Calculated properties

## a free-standing (-111) film of 2 cation layers cut from monoclinic (P21/c) Hf0.5Zr0.5O2, Hf and Zr in alternate planes, in-plane lattice relaxed, with areas as cut, bare
one-shot HSE06 on r²SCAN+rVV10 orbitals and geometries results
remark: not checked against measurements; the k-mesh can miss a band edge
ionisation energy I measured to the upper of the slab's two vacuum levels: 8.03 eV
IP (surface with the lower vacuum level): 7.91 eV
electron affinity (EA) at the higher-vacuum-level face: 2.20 eV
electron affinity relative to the lower of the film's two vacuum levels: 2.07 eV
computed band gap (counting any surface states): 5.84 eV